Q: What does r2SCAN meta-GGA give for Ti$_3$HfCN$_3$ [Amm2] (on the lattice of HfZr3CN3)?
A: The DOS within ~0.2 eV of E$_F$ is 0.448 states/eV per atom.

Q: What does optB88-vdW give for W3NbS4Se4 [P3m1] (remark: doubtful)?
A: The DOS within ~0.4 eV of E$_F$ is 0.208 states/eV per atom.